Simulation summary

formula; space group; case; functional; isotropic hyperfine interaction with the oxygen-17 nucleus [MHz]; ¹⁷O anisotropic HFCC A_aniso (A∥ = A_iso + 2A_aniso) [MHz]; electric quadrupole interaction constant eQV_zz/h of O-17 [MHz]; Voronoi atomic spin population ρ [electrons]
α-aluminum(III) oxide; No. 167; Pt on the Al site, charge 0, spin 1/2, about C1 symmetry, nucleus: O with 3 Al at 1.80 to 1.92 Å and 1 Pt at 2.14 Å, 2.14 Å from the atom with the most spin; DD-PBE0 on HSE06 geometries; -103; -24.2; 2.58; 0.138